Simulation summary

Ca-substituted InAs (F-43m, 3.12% Ca occupancy on the In site, 5.6×10²⁰ cm⁻³) (periodic array of neutral dopants, at the undoped r2SCAN+rVV10 lattice, no spin-orbit coupling) was studied in HSE06 on r²SCAN geometries (remark: this method missed its lab check), where its theoretical doping-induced band gap change between the host-like band edges equals 0.090 eV.

Within PBEsol on r²SCAN geometries, K on Al's site in Ni2Al3 [P-3m1] (the lowest of the inequivalent sites, rich limits set by the pure elements or spontaneous vacancies, ignoring other compounds) (remark: not checked against measurements) is found to have a heat of solution of bulk potassium at the Ni-rich limit of 4.09 eV and a heat of solution of bulk potassium at the Al-rich limit of 5.13 eV.

The reaction O-Zr(C5H5)(NMe2)2* + H2 → O-ZrH(C5H5)(NMe2)* + HNMe2 (co-reactant's ligand exchange; following O-H* + ZrCp(NMe2)3 → O-Zr(C5H5)(NMe2)2* + HNMe2; the grafted Zr is bonded to one O of the surface) on (101)-oriented alpha-cristobalite SiO2 with a silanol number of 4.9 OH/nm2 (all single silanols) (1.63 nm² cell) was studied in HSE06-D3(BJ)//r²SCAN+rVV10 with a ωB97M-V cluster correction (remark: r2SCAN+rVV10 missed its lab check on barriers; includes a rearrangement after desorption), where its overall energy barrier including desorption (largest rise from any state to a subsequent one) equals 1.13 eV.

Within r²SCAN with HSE06 band edges, Cu on Dy's site in Dy2O3 [Ia-3] (on the 8a site with 6 O neighbours at a mean 2.28 Å, with the pure elements as reservoirs) (remark: the guest's 4f shell is frozen; not checked against measurements) is found to have a formation energy (EF = Eg/2) of 9.01 eV and an equilibrium charge state for a mid-gap Fermi level of -1 e.

A complex of Ga-site Li and Ga-site Si (LiGa–SiGa) in monoclinic gallium oxide (charge +1, spin 1, on the Ga site with 4 O at a mean 1.84 Å and the Ga site with 4 O at a mean 1.84 Å, about C1 symmetry, nucleus: Si with 4 O at 1.61 to 1.67 Å, part of the defect, 3.52 Å from the atom with the most spin) was studied in DD-PBE0 on HSE06 geometries (remark: the isotropic part lacks core polarization), where its ²⁹Si Fermi contact term equals 0.11 MHz and its ²⁹Si anisotropic HFCC A_aniso (A∥ = A_iso + 2A_aniso) equals -0.19 MHz.

the gas-phase dissociative ionization e⁻ + Si(OMe)3(Me-amd) → Si(OMe)2(Me-amd)⁺ + OCH3 + 2 e⁻ (Me-amd: N,N'-dimethylacetamidinato) was studied in ωB97M-V//ωB97X-D3(BJ) (remark: not checked against measurements), where its minimum energy thermochemically required for the reaction at 0 K equals 8.96 eV.

A complex of antisite P on the In sublattice and interstitial H (P_{In}–H_{i}) in cubic indium phosphide [F-43m, no. 216] (charge +1, C3v symmetry, local vibrational mode: the 3rd highest of 9 found about its light atoms, 2-fold degenerate) was studied in RPBE at r²SCAN's lattice (remark: further local modes may be missing), where its harmonic vibrational frequency (64-site supercell, single k-point) equals 382 1/cm.

tetragonal P42/nmc Hf0.5Zr0.5O2 with La and P substituting 9.38% and 9.38% of the cations, respectively (stress-free, one quasi-random Hf13Zr13La3P3O64 cell) was studied in r²SCAN+rVV10 (remark: the tetragonal cell is distorted, and is tetragonal only on average), where its volumetric mass density equals 7.591 g/cc and its effective polar phonon frequency equals 241 1/cm.

Within binary-encounter-Bethe (BEB) theory on G0W0 levels//ωB97X-D3(BJ), gaseous MoCl5(SH) (name: pentachloro(sulfanyl)molybdenum) (remark: not checked against measurements) is found to have a k_ion (Maxwellian electrons, kBT = 2 eV) of 6.2e-16 m³/s, a k_ion (Maxwellian electrons, kBT = 3 eV) of 5.6e-15 m³/s, a k_ion (Maxwellian electrons, kBT = 5 eV) of 3.8e-14 m³/s and a k_ion (Maxwellian electrons, kBT = 10 eV) of 2e-13 m³/s.

Within PBEsol on r²SCAN geometries, K migration by the vacancy mechanism in Mo2C [Pbcn] (on Mo's site, paired with a vacancy of Mo, axes a < c < b, rich limits set by the pure elements or spontaneous vacancies, ignoring other compounds) (remark: the same calculation in r2SCAN missed its lab check; diffusion in real samples may be far faster) is found to have a diffusion activation energy at the equilibrium vacancy concentration under Mo-rich conditions of 5.21 eV and a diffusion activation energy at the equilibrium vacancy concentration under C-rich conditions of 4.91 eV.

Within r²SCAN+rVV10 on rescaled rev-vdW-DF2 geometries, one Ir atom replacing one Si atom 1.5 Å under the Si-terminated (011) face of IrSi (axes b < a < c) (remark: the same calculation in rev-vdW-DF2 missed its lab check on pure metals; a whole plane shifted sideways, so it may depend on the slab's size; reference state: a whole plane shifted sideways, so it may depend on the slab's size) is found to have a solute segregation energy (zero at the corresponding site 4.5 Å deep, negative where this site is more stable) of -0.49 eV.

the elementary step H2O(ad) → OH(ad) + H(ad) on acac-modified Mo(110) (ligand density 2.3 nm⁻²) (1.75 nm² cell, acac: acetylacetonate) was studied in optB88-vdW//rev-vdW-DF2 (remark: the same calculation in rev-vdW-DF2 missed its lab check on clean surfaces' barriers; the layer has a lower arrangement that the search missed; the barrier may be too high, as the path starts above the reactants' lowest state), where its activation energy from the adsorbed reactant equals 0.86 eV.

Within r²SCAN+rVV10, Ir_3 on clean monoclinic WO3(001) (lowest heaped or upright form) is found to have a min. d(Ir–Ir), intracluster of 2.30 Å, a distance to the nearest surface O atom of 1.98 Å, a net Bader charge of the cluster of 1.35 e, a cluster net spin magnetic moment from Hirshfeld analysis of 1.0 Bohr magnetons and an E_adh, frozen free-cluster reference (positive = bound) of 5.09 eV.

O-site Se (SeO) in c-indium oxide (charge +1, spin 1/2, about C1 symmetry, nucleus: In with 6 O at 2.12 to 2.25 Å, 3.51 Å from the atom with the most spin) was studied in DD-PBE0 on HSE06 geometries (remark: this charge is never the stable one), where its CQ(¹¹⁵In) equals 113 MHz and its local spin population from Voronoi analysis equals -0.004 electrons.

Within rev-vdW-DF2 on r²SCAN+rVV10 geometries, the reaction Hf-N + HCl → Hf-Cl + H-N of one molecule with one Hf-N bond in amorphous Hf2Si2O5N2 (at the bond with the lowest transition state found) (remark: barely checked against measurements; a learned potential made the glass; probably about 0.2 eV too low, to judge by coupled cluster on molecules; the search is unsure in glasses with a metal; the molecule may have easier ways to react; the attacked bond doesn't fully break) is found to have an ETS − E(lowest state of the molecule beside the bond) of 0.44 eV.

Within RPBE on r²SCAN geometries, rhodium interstitial in amorphous Ta36Si14N50 (relaxed from the largest voids, mean over sites) (remark: the same calculation in r2SCAN missed its lab check; a learned potential made the glass; the glass settled further at some sites; an estimate, as the glass settled further at some sites; single hops understate the barrier to diffusion) is found to have an E_sol at the TS of the minimum-barrier hop (vs. bulk Rh) of 1.39 eV.